Simulation summary

Compound	Symmetry	Method	Result
Ba2LaCr2TaO8	P4/mmm	r2SCAN+U	zz component of the Ta electric-field-gradient tensor in its principal axis system -26.3 ×10²¹ V/m²; asymmetry parameter of the electric field gradient at Ta 0.00; Ta quadrupolar coupling constant C_Q (absolute value) 2013 MHz; position of the highest-frequency peak in the tantalum NQR spectrum 431 MHz
CaPd3B	Cmcm	r²SCAN	zz component of the Ca electric-field-gradient tensor in its principal axis system 0.39 ×10²¹ V/m²; asymmetry parameter of the electric field gradient at Ca 0.32; Ca quadrupolar coupling constant C_Q (absolute value) 0.389 MHz; position of the highest-frequency peak in the calcium NQR spectrum 0.082 MHz; zz component of the B electric-field-gradient tensor in its principal axis system -0.54 ×10²¹ V/m²; asymmetry parameter of the electric field gradient at B 0.21
Mn-Rh-Al compound MnRhAl₂	No. 123	r²SCAN	zz component of the Mn electric-field-gradient tensor in its principal axis system 2.77 ×10²¹ V/m²; asymmetry parameter of the electric field gradient at Mn 0.00; Mn quadrupolar coupling constant C_Q (absolute value) 22.1 MHz; position of the highest-frequency peak in the manganese NQR spectrum 6.63 MHz; zz component of the Rh electric-field-gradient tensor in its principal axis system 5.28 ×10²¹ V/m²; asymmetry parameter of the electric field gradient at Rh 0.00
K₅OIBr₂	No. 71	r2SCAN+rVV10	zz component of the O electric-field-gradient tensor in its principal axis system -1.35 ×10²¹ V/m²; asymmetry parameter of the electric field gradient at O 0.90; O quadrupolar coupling constant C_Q (absolute value) 0.833 MHz; position of the highest-frequency peak in the oxygen NQR spectrum 0.224 MHz; zz component of the I electric-field-gradient tensor in its principal axis system 3.46 ×10²¹ V/m²; asymmetry parameter of the electric field gradient at I 0.71
AuCr(SO₄)₂	No. 12	r2SCAN+U	zz component of the Cr electric-field-gradient tensor in its principal axis system 1.15 ×10²¹ V/m²; asymmetry parameter of the electric field gradient at Cr 0.34; Cr quadrupolar coupling constant C_Q (absolute value) 4.15 MHz; position of the highest-frequency peak in the chromium NQR spectrum 2.12 MHz; zz component of the S electric-field-gradient tensor in its principal axis system 1.77 ×10²¹ V/m²; asymmetry parameter of the electric field gradient at S 0.71
AgAuZn14	Amm2	r²SCAN	zz component of the Ag electric-field-gradient tensor in its principal axis system -3.74 ×10²¹ V/m²; asymmetry parameter of the electric field gradient at Ag 0.36
CdZnAsI	No. 160	r2SCAN+rVV10	zz component of the Cd electric-field-gradient tensor in its principal axis system -14.6 ×10²¹ V/m²; asymmetry parameter of the electric field gradient at Cd 0.00; zz component of the Zn electric-field-gradient tensor in its principal axis system 14.9 ×10²¹ V/m²; asymmetry parameter of the electric field gradient at Zn 0.00; Zn quadrupolar coupling constant C_Q (absolute value) 44.1 MHz; position of the highest-frequency peak in the zinc NQR spectrum 13.2 MHz
strontium nickel rhodium carbide Sr₄NiRh₂C₅	No. 12	r²SCAN	zz component of the Ni electric-field-gradient tensor in its principal axis system -4.59 ×10²¹ V/m²; asymmetry parameter of the electric field gradient at Ni 0.64; Ni quadrupolar coupling constant C_Q (absolute value) 18.0 MHz; position of the highest-frequency peak in the nickel NQR spectrum 9.60 MHz; zz component of the Rh electric-field-gradient tensor in its principal axis system -19.7 ×10²¹ V/m²; asymmetry parameter of the electric field gradient at Rh 0.47
Cs₂AgSbBr₆ double perovskite	No. 225	r2SCAN+rVV10	zz component of the Cs electric-field-gradient tensor in its principal axis system 0.00 ×10²¹ V/m²; zz component of the Ag electric-field-gradient tensor in its principal axis system 0.00 ×10²¹ V/m²; zz component of the Sb electric-field-gradient tensor in its principal axis system 0.00 ×10²¹ V/m²; zz component of the Br electric-field-gradient tensor in its principal axis system 30.3 ×10²¹ V/m²; asymmetry parameter of the electric field gradient at Br 0.00; Br quadrupolar coupling constant C_Q (absolute value) 226 MHz
MnNi2CuN	P4/mmm	r²SCAN	zz component of the Mn electric-field-gradient tensor in its principal axis system -10.5 ×10²¹ V/m²; asymmetry parameter of the electric field gradient at Mn 0.00; Mn quadrupolar coupling constant C_Q (absolute value) 84.1 MHz; position of the highest-frequency peak in the manganese NQR spectrum 25.2 MHz; zz component of the Ni electric-field-gradient tensor in its principal axis system -2.65 ×10²¹ V/m²; asymmetry parameter of the electric field gradient at Ni 0.70
yttrium nickel silicide YNi₁₁Si	No. 12	r²SCAN	zz component of the Y electric-field-gradient tensor in its principal axis system 0.70 ×10²¹ V/m²; asymmetry parameter of the electric field gradient at Y 0.62; zz component of the Si electric-field-gradient tensor in its principal axis system -3.50 ×10²¹ V/m²; asymmetry parameter of the electric field gradient at Si 0.18
Ag2InGaS4	I-4	r²SCAN	zz component of the In electric-field-gradient tensor in its principal axis system -1.19 ×10²¹ V/m²; asymmetry parameter of the electric field gradient at In 0.00; In quadrupolar coupling constant C_Q (absolute value) 22.2 MHz; position of the highest-frequency peak in the indium NQR spectrum 3.71 MHz; zz component of the Ga electric-field-gradient tensor in its principal axis system 0.153 ×10²¹ V/m²; asymmetry parameter of the electric field gradient at Ga 0.00